Calculated properties

* CN [#58]: M06-SX calculated widest gap near the Fermi level 5.732 eV, calculated gap between filled and empty levels 5.732 eV